Calculated properties

Pt3SeS5 (R3), sheet, 2 layers / PBE+D3(BJ) (remark: doubtful) / conduction band minimum below the vacuum level 4.96 eV
gallium antimonide, film with its surfaces parallel to the (110) planes, about 11 Å thick, with As for the outermost Sb / HSE06@PBE / conduction band minimum below the vacuum level 4.06 eV
ordered Si1.5Ge0.5C(010) (Cc, No. 9), 10.1 Å film / PBE / conduction band minimum below the vacuum level 4.75 eV
Cd1 Mg2 S4 Zn1(11-20) (P3m1, No. 156), 4.0 Å film / PBE / conduction band minimum below the vacuum level 3.42 eV